DFT results

Crystal, Space group, System, Theory, Remark, Result
TiSi2, Fddd, "(010) surface, outer planes as cut: Si/Si/Ti/Si at depths of 0.0/0.6/1.4/2.1 Å, axes: 4.8 × 8.3 × 8.5 Å", RPBE//rev-vdW-DF2, not checked against measurements, surface energy γ (at mid-range chemical potentials) 1.75 J m-2
reaction Ni(acac)2* → Ni(CH3C(O)CC(CH3)O)(acac)* + H* on Al/Ni-terminated NiAl(110) precovered with 7.3 CH3 per nm², -, "1.64 nm² cell, acac: acetylacetonate", rev-vdW-DF2, -, "C–H distance in the transition state, breaking bond 1.66 Å; TS imaginary mode frequency with a frozen slab (absolute value) 852 cm-1; net Bader charge of the adsorbate at the transition state -1.45 e; ΔE_ZPE‡ for the forward reaction -0.18 eV"
O vacancy holding two H in amorphous In-Ga oxide (In:Ga = 1:1), -, -, DD-PBE0, a learned potential made the glass; not checked against measurements; a larger cell would probably lower r2SCAN's barrier at some sites, standard deviation among sites of the lowest energy barrier for two metal-bonded hydrogen atoms to combine into H2 in a single hop (charge 0) 0.15 eV
methyl-functionalized amorphous SiO2 (model of SiOCH) with 2.8 Si-CH3/nm² and 1.4 OH/nm², -, "SiCl4 adsorbed, surface cell area 1.45 nm²", transition-state theory on HSE06-D3(BJ)//r2SCAN+rVV10, not checked against measurements; one patch of a glass that a learned potential made; the slab may have a lower form, "activation energy for molecular desorption from the Arrhenius equation at 250 °C 0.50 eV; lg(k_des/s⁻¹), molecular desorption, T = 150 °C 9.8; lg(k_des/s⁻¹), molecular desorption, T = 250 °C 10.9; lg(k_des/s⁻¹), molecular desorption, T = 350 °C 11.7; lg(k_des/s⁻¹), molecular desorption, T = 450 °C 12.2"